Simulation summary

Within r2SCAN, the Ca-Y-In compound CaYIn2 (space group P4/mmm, no. 123) is found to have a mean Bader charge (Ca) of 1.30 e, a mean Bader charge (Y) of 1.43 e and a mean Bader charge (In) of -1.37 e.

Within r²SCAN+rVV10, rubidium scandium uranium sulfide (Rb3Sc3US8) (space group R-3m, no. 166) is found to have a mean Bader charge (Rb) of 0.81 e, a mean Bader charge (Sc) of 1.89 e, a mean Bader charge (U) of 2.11 e and a mean Bader charge (S) of -1.28 e.

Pd4Bi (space group Imma) was studied in r2SCAN, where its mean Bader charge (Pd) equals -0.17 e and its mean Bader charge (Bi) equals 0.69 e.

the Sr-Mg-Rh compound Sr4Mg3Rh2 (space group C2/m, no. 12) was studied in r2SCAN, where its mean Bader charge (Sr) equals 1.08 e, its mean Bader charge (Mg) equals 0.57 e and its mean Bader charge (Rh) equals -3.01 e.

HoCu4Ag (space group F-43m) was studied in r2SCAN, where its mean Bader charge (Ho) equals 1.57 e, its mean Bader charge (Cu) equals -0.29 e and its mean Bader charge (Ag) equals -0.40 e.

the Ca-Ag-Au compound CaAg2Au9 (space group R-3m, no. 166) was studied in r2SCAN, where its mean Bader charge (Ca) equals 1.54 e, its mean Bader charge (Ag) equals 0.27 e and its mean Bader charge (Au) equals -0.23 e.

the Hf-Ni-Al compound HfNi4Al3 (space group P4/mmm, no. 123) was studied in r2SCAN, where its mean Bader charge (Hf) equals 1.54 e, its mean Bader charge (Ni) equals -1.58 e and its mean Bader charge (Al) equals 1.59 e.

Within r2SCAN, niobium ruthenium silicide (Nb2Ru3Si2) (space group R3m, no. 160) is found to have a mean Bader charge (Nb) of 1.37 e, a mean Bader charge (Ru) of -0.93 e and a mean Bader charge (Si) of 0.03 e.

LaCuTeSe (space group P2_1/c, no. 14) was studied in r²SCAN+rVV10, where its mean Bader charge (La) equals 1.77 e, its mean Bader charge (Cu) equals 0.21 e, its mean Bader charge (Te) equals -0.84 e and its mean Bader charge (Se) equals -1.14 e.

Within r2SCAN, Ni3Cu (space group P4/mmm) is found to have a mean Bader charge (Ni) of -0.01 e and a mean Bader charge (Cu) of 0.02 e.

ZrMnSb2 (space group C2/m) was studied in r2SCAN, where its mean Bader charge (Zr) equals 1.42 e, its mean Bader charge (Mn) equals 0.40 e and its mean Bader charge (Sb) equals -0.91 e.

cesium ruthenium chloride (Cs3RuCl7) (space group P4/mbm, no. 127) was studied in r²SCAN+rVV10, where its mean Bader charge (Cs) equals 0.88 e, its mean Bader charge (Ru) equals 1.44 e and its mean Bader charge (Cl) equals -0.58 e.